Simulation summary

r2SCAN gives monoclinic Ag1 C4 Ca3 O12 (C2) (remark: has imaginary modes; may be too low, without LO-TO splitting) a largest phonon frequency in the Brillouin zone of 1554 1/cm.